Calculated properties

PBEsol+DMFT predicts that HfCo4As2 (space group P42/mnm) has a calculated band gap of 0.00 eV.

rVV10 predicts that a Cl substitutional on Br (Cl_Br) in AuSe6Br2 (space group P-1) (1-in-6 replacement) has a substitution energy of -0.03 eV.

DFT (LDA) predicts that the Co2GaGe2(0001) surface (space group P-3m1) (slab thickness = 9.4 Å) has a surface energy of 1.36 J/m².

DFT-r2SCAN gives a Mg substitutional on Co (Mg_Co) in Ba2CoZnN (space group P4/mmm) (1-in-6 replacement) a density of states within about 0.4 eV of the Fermi level of 0.625 states/eV per atom.

DFT-r2SCAN predicts that a neutral Zr vacancy in NiZrF6 (space group R-3) (32-atom cell) has a mean outward shift of the defect site's first shell of neighbours of 0.247 Å and a largest shift of a host atom of 0.249 Å.

DFT-r2SCAN gives CuZn15 (space group P-6m2) a lattice constant a of 5.509 Å and a lattice constant c of 8.392 Å.

DFT-PBEsol gives a neutral missing Pt atom (v_Pt) (site 1 of 4) in Ca2HfPt7P3 (space group I-4m2) (26-site supercell) a density of states within about 0.4 eV of the Fermi level of 0.329 states/eV per atom.

DFT-HSE06 gives the HfW2TiO8(010) surface (space group Imm2) (slab thickness = 10.2 Å) a density of states within about 0.2 eV of the Fermi level of 0.248 states/eV per atom.

DFT-HSE06 gives the (100) surface of SrLaCo (space group Cmcm) (7.8 Å film) a calculated band gap of 0.00 eV.

PET-OMat-S (machine-learned potential) gives Cd substituting for Zn (site 2 of 3) in Y2AgZn4Al3 (space group C222) (1 in 12) a substitution energy of 0.41 eV.

PET-MAD-S 1.6 (machine-learned potential) predicts that a Zn substitutional on As (Zn_As) in Zr5Pb3As (space group P6_3/mcm) (1-in-4 replacement) has a substitution energy of 1.35 eV.

DFT (LDA) predicts that a Sn substitutional on Ni (Sn_Ni) in Ta3NiS6 (space group P6_322) (1-in-4 replacement) has a density of states within about 0.4 eV of the Fermi level of 0.501 states/eV per atom, a net spin moment of the cell of 0.003 μB and a largest spin moment on one atom of 0.001 μB.

DFT-r2SCAN gives the Y3Cu4Zn2(010) surface (space group C2/m) (slab thickness = 4.3 Å) a density of states within about 0.2 eV of the Fermi level of 0.706 states/eV per atom.

r²SCAN+rVV10 predicts that a sheet of MnNiSTe (space group R3m) (1 layer) (remark: doubtful) has a formation energy of -0.50 eV per atom.

DFT-r2SCAN predicts that Cd4PdPtCu6 (space group R-3m) has a volume of 15.2 Å³ per atom.

DFT-r2SCAN predicts that the TiIrP(10-10) surface (space group P-62m) (slab thickness = 21.5 Å) has a work function of 4.04 eV.

DFT-PBEsol gives a neutral Cs interstitial in CsMg4As3 (space group P4/mmm) (32-atom cell, from the pure elements) a formation energy of 2.12 eV.

DFT-PBEsol gives LiPdH (space group P4/mmm) a volume of 9.9 Å³ per atom.

DFT-r2SCAN predicts that the LiCaBi(100) surface (space group Pnma) (slab thickness = 7.7 Å) has an ionization potential of 3.64 eV.

r²SCAN+SOC predicts that a Hg substitutional on In (Hg_In) in LaZnIn (space group P6_3mc) (1-in-8 replacement) (remark: doubtful: it includes the strain energy of another functional's geometry) has a substitution energy of 0.26 eV.

DFT-PBEsol predicts that a Br substitutional on Te (Br_Te) in Ti5Te4 (space group I4/m) (1-in-12 replacement) has a substitution energy of 0.32 eV.

DFT-HSE06 predicts that the La2PdCuGe2(11-20) surface (space group P-6m2) (slab thickness = 4.3 Å) has a work function of 3.87 eV.

DFT-HSE06 gives the In2CuAu3Sn3(11-20) surface (space group P3m1) (slab thickness = 6.9 Å) a density of states within about 0.2 eV of the Fermi level of 0.429 states/eV per atom.

DFT-r2SCAN predicts that a neutral missing Rb atom (v_Rb) in rubidium calcium trichloride (RbCaCl3) (space group R3c) (30-atom supercell, elemental reference states) has a formation energy of 6.01 eV.